Computed values

Compound; Space group; Functional; Remark; ΔHf [eV atom⁻¹]; lab value
tetragonal In2SSn; I-42d; DFT (LDA); -; -0.2; -
trigonal MoSi2Ti3; P-3m1; DFT-HSE06; doubtful: it includes the strain energy of another functional's geometry; -0.6; -
hexagonal CSnYZr; P63mc; DFT-PBEsol; -; -0.8; -
orthorhombic LaSe3Y; Pnma; DFT-r2SCAN; -; -2.3; -
cubic Se4W2Zn; Fd-3m; DFT-HSE06; -; 0.0; -
rhombohedral RbSbTe2; R3m; DFT-PBEsol; -; -0.5; -
In4GaP4Sb; Imm2; DFT-HSE06; -; -0.3; -
tetragonal InRh2Ti; P4/mmm; MS-PBEl; -; -0.7; -
rhombohedral AlAuS2; R-3m; DFT (LDA); -; -0.8; -
Ba2Ca2AgAu3Bi4; Cm; DFT-HSE06; doubtful: it includes the strain energy of another functional's geometry; -0.8; -
tetragonal Ba2S2Te2Zr; I4/mmm; SevenNet-l3i5 (machine-learned potential); -; -1.8; -
hexagonal SbSrZn; P63/mmc; PET-OMAD-S (machine-learned potential); -; -0.6; -
SrNiRuGe2; I-4m2; AM05; -; -0.5; -
trigonal Ag2AuSn2; P3m1; WC; doubtful: it includes the strain energy of another functional's geometry; 0.0; -
orthorhombic Cu2MgS2Se2Si; Fmm2; DFT-HSE06; -; -0.8; -
BaAg2Ge2; I4/mmm; DFT-HSE06; -; -0.3; -
rhombohedral strontium aluminum tantalate (Sr2AlTaO6); R-3; DFT-PBEsol; -; -3.2; -
orthorhombic DyO4W; Cmmm; DFT-PBEsol; -; -2.6; -
tetragonal CoCu2O2S2Sr2; I4/mmm; DFT-PBEsol; -; -1.4; -
monoclinic LiNa5O6; Cm; MACE-MPA-0 (machine-learned potential); -; -1.2; -
rhombohedral CdS2Sn; R-3m; DFT-r2SCAN; -; -0.6; -
InAlSe2; C2/c; DFT-PBEsol; -; -0.6; -
orthorhombic AuInPd2; Pmm2; DFT (LDA); -; -0.3; -
tetragonal Al3As6GaIn2; P-4m2; PET-OMAD-S+D3(BJ) (machine-learned potential); -; -0.3; -
orthorhombic Au3In; Pmm2; DFT-r2SCAN; -; -0.1; -
monoclinic Hf3S5Se; Cm; HSE06+D3(BJ); -; -1.8; -
monoclinic Cl4SeTeZn4; C2/m; r²SCAN+rVV10; -; -0.9; -
Sr2Au3Pb; R-3m; DFT-HSE06; -; -0.5; -
monoclinic LaLiSe4Sr2; P2/m; PET-OMat-S (machine-learned potential); -; -1.9; -
ζ-diniobium pentoxide; -; DFT (LDA); doubtful: it includes the strain energy of another functional's geometry; -3.1; Nb2O5 (phase not stated): formation enthalpy = -455.2 kcal/mol (298 K, combustion calorimetry)
tetragonal CHfN2Nb2; I4mm; DFT-r2SCAN; -; -1.3; -
tetragonal Al7Ba2Zn; P-4m2; OFR2; -; -0.3; -